Calculated properties

FePtMn2Ni4 (space group Amm2) was studied in TM, where its calculated band gap equals 0.00 eV.

ZrTl6 (space group Fm-3m) was studied in PBEsol, where its calculated band gap equals 0.00 eV.